DFT-r2SCAN run on Ni3Sb (Pm-3m) finished: ΔHf = -0.09 eV per atom [observed: Ni3Sb (δ, Pmmn): formation enthalpy -0.195 eV/atom]
DFT-r2SCAN run on YCu7O12 (Im-3, #204) finished: ΔHf = -1.04 eV per atom